1. C2 Zr3 in C2/m, No. 12: r2SCAN mean Bader charge (Zr) 1.48 e, mean Bader charge (C) -2.22 e
2. Al1 Ni15 Sb4 in P4/mmm, No. 123: r2SCAN mean Bader charge (Ni) -0.22 e, mean Bader charge (Al) 1.94 e, mean Bader charge (Sb) 0.33 e
3. Al1 Ga4 Sr2 Zn3 in P-4m2, No. 115: r2SCAN mean Bader charge (Sr) 1.35 e, mean Bader charge (Zn) -0.30 e, mean Bader charge (Ga) -0.70 e, mean Bader charge (Al) 1.01 e
4. Cr1 N5 Sr5 in C2/m, No. 12: r2SCAN mean Bader charge (Sr) 1.39 e, mean Bader charge (Cr) 1.72 e, mean Bader charge (N) -1.65 e
5. RbNaZn2P2 in P-3m1: r2SCAN mean Bader charge (Rb) 0.75 e, mean Bader charge (Na) 0.84 e, mean Bader charge (Zn) 0.44 e, mean Bader charge (P) -1.24 e
6. B1 Ca1 Co2 Si1 in I4mm, No. 107: r2SCAN mean Bader charge (Ca) 1.38 e, mean Bader charge (Co) -0.44 e, mean Bader charge (Si) 0.05 e, mean Bader charge (B) -0.56 e
7. Al1 Ge3 La2 in Pmm2, No. 25: r2SCAN mean Bader charge (La) 1.42 e, mean Bader charge (Al) 0.89 e, mean Bader charge (Ge) -1.24 e
8. C5H4ClN2O2Rh in P21/c, No. 14: r2SCAN+rVV10 mean Bader charge (Rh) 0.68 e, mean Bader charge (C) 0.62 e, mean Bader charge (O) -1.19 e, mean Bader charge (N) -0.82 e, mean Bader charge (H) 0.22 e, mean Bader charge (Cl) -0.63 e
9. Al1 Cu1 O1 Te1 in P4/nmm, No. 129: r2SCAN mean Bader charge (Cu) 0.16 e, mean Bader charge (Al) 2.06 e, mean Bader charge (O) -1.78 e, mean Bader charge (Te) -0.44 e
10. Cu2 Hg1 Se4 Sn1 in Pmn21, No. 31: r2SCAN+rVV10 mean Bader charge (Cu) 0.43 e, mean Bader charge (Hg) 0.40 e, mean Bader charge (Sn) 1.21 e, mean Bader charge (Se) -0.62 e
11. Mn1 O9 Ra3 Sn2 in P-3m1, No. 164: r2SCAN+U mean Bader charge (Ra) 1.61 e, mean Bader charge (Mn) 2.00 e, mean Bader charge (Sn) 2.54 e, mean Bader charge (O) -1.32 e
12. SrCaSn in Pnma: r2SCAN mean Bader charge (Sr) 1.32 e, mean Bader charge (Ca) 1.30 e, mean Bader charge (Sn) -2.62 e